Y2AlSi2 (space group C2/m), As substituting for Si, 1 in 14 | PBE | density of states N(E) averaged over approximately EF ± 0.4 eV: 0.402 states/eV per atom
FePtNi6 (space group No. 123) | PBEsol | density of states N(E) averaged over approximately EF ± 0.4 eV: 1.190 states/eV per atom | spin polarization near the Fermi level: -48.70 % | largest on-site spin moment: 2.799 μB
HfSiGe (space group No. 22) | PBE | density of states N(E) averaged over approximately EF ± 0.4 eV: 0.313 states/eV per atom
WTaS3Se (space group P3m1), neutral Se-on-Ta antisite, 24-atom cell | PBE (remark: doubtful) | density of states N(E) averaged over approximately EF ± 0.4 eV: 0.204 states/eV per atom
Li2CdPd (space group No. 225) | r2SCAN | density of states N(E) averaged over approximately EF ± 0.4 eV: 0.307 states/eV per atom
Fe (space group No. 139), (001) biaxial strain, ε∥ = -1% | PBE | density of states N(E) averaged over approximately EF ± 0.4 eV: 1.216 states/eV per atom | largest on-site spin moment: 1.585 μB [experiment: unstrained Fe (γ, Fm-3m): ordered moment 0.7 μB (for Fe, neutron diffraction)]
Y2C2IBr, sheet | vdW-DF2 | density of states N(E) averaged over approximately EF ± 0.4 eV: 0.258 states/eV per atom
Ti2InC MAX phase, Cd substituting for In, 1-in-8 replacement | LDA | density of states N(E) averaged over approximately EF ± 0.4 eV: 0.421 states/eV per atom